With PET-MAD-S 1.6 (machine-learned potential), we obtain for ScInAl2N4 in P4/mmm a shear modulus (Hill average) of 162.5 GPa, a Young's modulus (Hill average) of 390.7 GPa, an elastic constant C11 of 375.5 GPa, an elastic constant C12 of 144.8 GPa, an elastic constant C13 of 138.2 GPa and an elastic constant C33 of 374.1 GPa.

Calculations on Cs2RbNbOF5 in I4mm with rVV10 (remark: doubtful: a missing or small moment may come from starting with too little spin, or none) yield a density of states within about 0.2 eV of the Fermi level of 0.548 states/eV per atom.